Simulation summary

Within harmonic transition-state theory on RPBE//rev-vdW-DF2, the elementary step NH3* → NH2* + H* on NH-covered Mo(110) with 12.5 preadsorbed NH per nm² (A = 1.12 nm²) is found to have a log10 of the forward rate constant in s⁻¹ at 200 °C of 3.2, a log10 of the forward rate constant in s⁻¹ at 300 °C of 4.9, a log10 of the forward rate constant in s⁻¹ at 400 °C of 6.1, a 300 °C reverse rate constant per site at unit coverages, log10(k/s⁻¹) of 2.7 and a log10 of the reactive sticking coefficient at 300 °C, neglecting site blocking by the layer of -12.5. Within harmonic transition-state theory on optB88-vdW//rev-vdW-DF2, the reaction Ru(acac)2(CO)* → Ru(acac)(CO)* + acac* on Ru(0001) (acac: acetylacetonate) (remark: the same calculation in rev-vdW-DF2 missed its lab check on barriers) is found to have a log10 of the forward rate constant in s⁻¹ at 200 °C of 8.1, a log10 of the forward rate constant in s⁻¹ at 300 °C of 9.0, a log10 of the forward rate constant in s⁻¹ at 400 °C of 9.5 and a 300 °C reverse rate constant per site at unit coverages, log10(k/s⁻¹) of 7.2.